First-principles data

Crystal; Space group; System; Functional; Remark; Result; observed
CeNi2Ge2 (cerium nickel germanide); #139; -; PBEsol; doubtful; density of states within about 0.4 eV of the Fermi level 2.010 states/eV per atom; -
YbCu2Si2 (ytterbium copper silicide); -; (100) thin film, about 8 Å thick, with Ag for the outermost Cu; HSE06; -; work function 4.28 eV; -
Hf-Co-Au compound Hf2Co2Au; #127; (100) slab, 10.4 Å film; LDA; doubtful: it includes the strain energy of another functional's geometry; surface energy 2.37 J/m2; -
MnRuP4 (manganese ruthenium phosphide); #10; -; r²SCAN; -; volume 14.0 Å³/atom; -
silicon dichloride; #62; Si-site Bi (Bi_Si), 1 in 8; rMGGAC; doubtful; computed widest gap near the Fermi level 1.770 eV; -
SrCaO4; C2/m; -; vdW-DF3-opt1; -; mean electron mass 0.70 m_e; -
RbReO4; I41/a; -; PBEsol; -; computed band gap 4.31 eV; -
ScPtZn; Cmcm; neutral Pt interstitial, 36-atom cell; r2SCAN+SOC; -; density of states within about 0.4 eV of the Fermi level 0.439 states/eV per atom; -
WTi2Si2C5; R3m; neutral Si-on-W antisite, 40-atom cell, from the pure elements; r2SCAN+SOC; -; defect formation energy -0.87 eV; -
Mg-Ir-Cu compound Mg3IrCu2; #164; -; SevenNet-l3i5 (machine-learned potential); -; "shear modulus (Hill average) 26.75 GPa; Young's modulus (Hill average) 73.56 GPa; elastic constant C11 157.0 GPa; elastic constant C12 78.91 GPa; elastic constant C13 62.14 GPa; elastic constant C33 161.0 GPa"; -
Cs2OsO2Cl4 (100) surface; #139; 14.4 Å film; HSE06; -; "mean distance to the nearest neighbour 2.380 Å; distance between the film's outermost nuclei 14.04 Å; shortest distance between two atoms 1.719 Å"; -
ZrTi4NbN6; P3m1; neutral Zr-on-Nb antisite, 48-atom cell, from the pure elements; r2SCAN+D3(BJ); doubtful: the cells may differ in a second way, such as a distortion that only some of them made, so their differences needn't come from the stated change; defect formation energy -1.48 eV; -
Cs4AgI3; Cmmm; Te substituting for I (site 2 of 2), 1 in 12; r²SCAN; -; substitution energy 2.50 eV; -
NaCl-type potassium bromide (001) surface; -; 13.1 Å film; mTASK; -; ionization energy 6.34 eV; KBr (Fm-3m): ionisation energy 8.37 eV (photoelectric threshold)
Ru-Co-Ni-Al compound RuCo2Ni2Al5; #38; (010) slab, 4.0 Å film; vdW-DF2; -; work function 4.82 eV; -
Fe-Pd-Ni compound FePdNi3; #2; (100) slab, 8.2 Å film; PBEsol; -; "density of states within about 0.2 eV of the Fermi level 1.090 states/eV per atom; spin polarisation near the Fermi level -67.95 %; largest spin moment on one atom 2.957 μB"; -